{"compound": "amorphous InGaZnO4 with 6.9 OH per nm²", "system": "surface O atom (bonded to H and 2 Zn; accepting an H bond from O, donating an H bond to S; 0.7 Å below the adsorbate-free surface's top heavy atom) beside reacted H2S (split into SH (on Zn) and H (on O)), coverage 0.86 per nm²", "method": "r2SCAN ΔSCF on r2SCAN+rVV10 geometries", "remark": "its lab check passed, but had no case like this; one small patch, and a learned potential made the glass; the surface is metastable, as it has a lower form; other products may be lower", "O 1s core-electron binding energy (CEBE) from the adsorbate-free substrate's vacuum level on a scale anchored to one measured line [eV]": 536.26, "XPS chemical shift of O 1s from the substrate component [eV]": 1.71, "O 1s CLS in the initial-state approximation, relative to the substrate peak [eV]": 0.74, "relaxation contribution to the O 1s chemical shift with respect to the substrate peak [eV]": 0.97}
{"compound": "S_Ti at the (011) twin boundary in C54 TiSi2", "system": "one solute atom per 1.13 nm², with a the shortest axis and c the longest", "method": "RPBE", "remark": "not checked against measurements; the fracture surfaces are metastable", "change in Griffith work of interfacial separation per solute atom (Rice-Wang, negative if embrittling), solute at the energetically preferred site on either fracture surface [eV]": -3.33}
{"compound": "gas-phase ion-pair formation e⁻ + Si(NEt2)(OMe)3 → Si(NEt2)(OMe)2⁺ + OCH3⁻ + e⁻", "method": "PBE0-D3(BJ)//ωB97X-D3(BJ)", "remark": "not checked against measurements", "thermodynamic energy threshold E_thr at 0 K [eV]": 9.16}
{"compound": "WI3 adsorbed on Si-terminated t-WSi2(112)", "method": "optB88-vdW//rev-vdW-DF2", "remark": "the same calculation in rev-vdW-DF2 missed its lab check", "E_ads (negative if bound) [eV]": -5.88, "energy of formation from W(s), HI(g) and H2(g) [eV]": -4.28}
{"compound": "Ni_6 cluster on the clean distorted cubic TaN(100) surface", "system": "unreacted with the surface", "method": "DFT (PBEsol)", "remark": "the same calculation in r2SCAN+rVV10 missed its lab check; rests on an intact structure that is metastable against reacting with the surface; the heaped form may be barely stable, or a saddle; a soft, vacancy-free slab, unlike the real crystal; the flat form isn't level", "energy of the heaped or upright form less the flat-lying form [eV]": 0.20}
{"compound": "loss of one H atom from adsorbed PH2 to the Al/Co-terminated CoAl(110) surface, leaving PH* and H*", "method": "RPBE//rev-vdW-DF2", "remark": "not checked against measurements", "reaction energy for separately adsorbed reactants and products [eV]": -0.21}
{"compound": "the gas-phase ion-pair formation e⁻ + MeNHNH2 → NHMe⁺ (rearranged) + NH2⁻ + e⁻", "system": "parent molecule: methylhydrazine", "method": "ωB97M-V//ωB97X-D3(BJ)", "remark": "not checked against measurements", "thermodynamic energy threshold E_thr at 0 K [eV]": 7.98}
{"compound": "gas-phase DI process e⁻ + Rh(CO)2 → 2e⁻ + Rh(CO)⁺ + CO", "method": "B2GP-PLYP-D3(BJ)//ωB97X-D3(BJ)", "remark": "not checked against measurements", "thermodynamic energy threshold E_thr at 0 K [eV]": 9.58}